Task: estimate the GFN1-xTB (tight binding) result for monoclinic Mo<sub>3</sub>SSe<sub>4</sub>Te (#8) (remark: doubtful: it relaxed to a cell whose proportions differ from the given one's by over 8%).
Answer: V/N 19.6 Å³ per atom

Q: What does PBEsol give for orthorhombic PbPd<sub>2</sub>O<sub>3</sub> (#65) (under an applied pressure of 4 GPa)?
A: The V/N is 13.8 Å³ per atom.

Q: What does PBEsol give for rhombohedral Mo<sub>3</sub>Cr<sub>3</sub>Ga<sub>2</sub> (#155)?
A: The V/N is 13.4 Å³ per atom.

Q: What does PET-OMAD-S+D3(BJ) (machine-learned potential) give for monoclinic ordered Ga<sub>0.2</sub>Al<sub>0.8</sub>P (#8) ((001) biaxial strain, ε = +2%)?
A: The V/N is 20.3 Å³ per atom.